Computed values

When an unsupported 1.78-nm-thick nanosheet with (110) faces, made of ZrN (zirconium nitride) (space group Fm-3m, #225) (11-layer slab at 300 K, current in the [1-10] direction) is calculated with RPBE on rescaled r²SCAN geometries (remark: not checked against measurements), the width-normalised ballistic conductance for a chemical potential shift of -0.2 eV is 17.8 G₀/nm, the width-normalised ballistic conductance for a chemical potential shift of -0.1 eV is 17.9 G₀/nm, the width-normalised ballistic conductance for a chemical potential shift of +0.1 eV is 19.8 G₀/nm and the width-normalised ballistic conductance for a chemical potential shift of +0.2 eV is 19.1 G₀/nm.
We ran RPBE//rev-vdW-DF2 on Rh(CO) on the Al-precovered (11.9 atoms nm⁻²), Al/Rh-terminated RhAl(110) surface (slab area 1.01 × 10⁻¹⁴ cm² per cell) (remark: the same calculation in rev-vdW-DF2 missed its lab check on clean surfaces) and found that its E_form using solid Rh and CH4, H2O and H2 gases as references is -0.23 eV and its adsorption energy difference from the bare surface (positive if weaker) is -2.03 eV.
We ran r²SCAN with a full core hole on an O atom (of a hydroxyl; neighbours Zn at 2.05 Å (which has 4 O), In at 2.18 Å (6 O), In at 2.22 Å (5 O); H at 1.020 Å; 1.02 Å from the defect) at interstitial H (charge +1; as a hydroxyl; nearest metals Zn at 2.2 Å, In at 2.5 Å, Zn at 2.5 Å, In at 2.5 Å and In at 2.6 Å) in amorphous phase of In-Ga-Zn-O with 5:1:6 cation stoichiometry (broadening width 1 eV, energies corrected to reproduce the experimental peak in ZnO) (remark: such values missed their lab check; a learned potential made the glass) and found that its O K-edge absorption threshold (taken at a cross-section of 0.25 Mb) is 533.09 eV, its center of mass of the O K-edge XAS spectrum between 528 and 548 eV is 539.66 eV, its O K-edge XANES peak energy (peak 1 of 2) is 534.4 eV and its E_peak (O K-edge XAS, 2nd of 2 peaks) is 539.5 eV.
We ran RPBE ΔSCF on r²SCAN+rVV10 geometries on a surface W atom (bonded to 10 W, and to Al of the adsorbate; level with the adsorbate-free surface's top heavy atom; one of 2 alike) beside the adsorbed product of the step AlHMe2 → AlMe2* + H* on bare W(110) surface (at a coverage of 0.88/nm²) (remark: its lab check passed, but had no case like this; the product may have lower forms) and found that its W 4f7/2 core-level binding energy relative to EF (calibrated against one experimental peak) is 31.04 eV and its W 4f7/2 binding energy shift relative to the substrate peak is -0.36 eV.